| Formula | Case | Functional | Remark | Result |
|---|---|---|---|---|
| interstitial C at the Σ3 (112)[1-10] symmetric tilt grain boundary in CsCl-type RuAl | one solute atom per 0.87 nm² | DFT-PBEsol | not checked against measurements | energy of the solute at its most stable segregation site minus that at an interstitial site in bulk RuAl -1.39 eV |
| interstitial H at the coincidence interface of RuAl(110) with N-terminated TiN(111) | most stable interstitial site, one solute atom per 1.64 nm², matched at 13:21 surface cells, rotated by 11.3°, TiN strained by 1.7% and -1.2% | DFT-r2SCAN | not checked against measurements; an idealized interface, with no sites tried inside the TiN | energy of the segregated solute minus that of the solute at an interstitial site in bulk RuAl -0.26 eV |